Calculated properties

compound & space group & method & calculated band gap [eV] \\
\hline
BaAg5Zn2 & Immm & HSE06 & 0.00 \\
Cu₅NiIr & #8 & PBEsol & 0.00 \\